| Formula | Symmetry | Functional | Lightness in the CIE L*a*b* color space | a* (CIELAB colour) | Yellowness (b*) | C* (CIELAB color) |
|---|---|---|---|---|---|---|
| SrPdGa | Pnma | r²SCAN | 80 | -3 | 9 | 9 |
| Zr2Ir5AlB2 | P4/mbm | r²SCAN | 75 | -3 | 2 | 3 |
| Zr4TaRu5 | P4/mmm | r²SCAN | 76 | 0.00 | 0.00 | 0.00 |
| Sc2InS | R3m | r²SCAN | 77 | 0.00 | 4 | 4 |
| VRu3 | Pmm2 | r²SCAN | 86 | -1 | -2 | 2 |
| ordered Sn0.5Ge0.5P | Ima2 | r²SCAN | 77 | 1 | -8 | 8 |
| V2FeB2 | Immm | r²SCAN | 78 | 1 | 2 | 3 |
| Ni2PdP | Cmcm | r²SCAN | 77 | 4 | 6 | 7 |
| Sr3Mn2MoO9 | P-3m1 | r2SCAN+U | 48 | 8 | 1 | 8 |
| Mg3Ga4Al4 | Immm | r²SCAN | 88 | -3 | -4 | 5 |
| Ag3Zn2Ga2 | C2/m | r²SCAN | 90 | 0.00 | 0.00 | 0.00 |
| SrPt2Sb2 | C2/m | r²SCAN | 76 | -1 | 9 | 9 |
| HfMo2Al2 | P4/mbm | r²SCAN | 75 | -1 | -3 | 3 |
| La2ScCu3Ge4 | P-4m2 | r²SCAN | 77 | -3 | 0.00 | 3 |
| Hg2TlBr | Cmcm | r2SCAN+rVV10 | 74 | -4 | -7 | 8 |
| Nb2MnFe3 | P6_3/mmc | r²SCAN | 82 | 0.00 | 4 | 4 |
| SmNiGa | Pnma | r²SCAN | 78 | 2 | 8 | 8 |
| BaNiSi2 | R-3m | r²SCAN | 66 | 1 | -3 | 3 |
| BaNiCuGe | R3m | r²SCAN | 76 | -6 | 17 | 18 |
| barium titanium selenide | C222_1 | r2SCAN+rVV10 | 64 | 4 | 4 | 5 |
| CaCuSi | P-6m2 | r²SCAN | 85 | -6 | 4 | 7 |
| HfCuAs2 | P4/nmm | r²SCAN | 77 | 2 | 4 | 4 |
| Pd2AuSb | P4/mmm | r²SCAN | 81 | 2 | 2 | 2 |
| Zr2CuGa3 | Cm | r²SCAN | 75 | 1 | -1 | 2 |
| Sc8C3OS3 | R-3m | r²SCAN | 64 | -5 | -2 | 5 |
| Rh6ZnAs4 | P-6m2 | r²SCAN | 75 | 2 | -3 | 4 |
| Ni3GaTe2 | P6_3/mmc | r2SCAN+rVV10 | 73 | -1 | -4 | 4 |
| Pt2GaSn | Pnma | r²SCAN | 78 | 1 | 4 | 5 |
| YPd2AgGa2 | P-3m1 | r²SCAN | 88 | -6 | 33 | 33 |
| Y2RuAuGa4 | Amm2 | r²SCAN | 77 | 0.00 | 3 | 3 |
| CaYPdAg | F-43m | r²SCAN | 79 | 0.00 | 23 | 23 |
| YRhGe3 | Pmn2_1 | r²SCAN | 78 | -1 | 2 | 2 |